Computed values

[rev-vdW-DF2] SrCu4Sn2 in I4/mcm, (101) surface, 11.2 Å film: computed band gap = 0.00 eV
[HSE06] Ag4Cd2Si2SeSTe6 in P1: computed band gap = 1.02 eV
[HSE06] (010)-oriented Mn2Rh3Si surface in Cmmm, thickness t = 12.6 Å: computed band gap = 0.00 eV
[HISS+SOC] (110)-oriented RuIrCuAl surface in P4mm, thickness t = 4.0 Å: computed band gap = 0.00 eV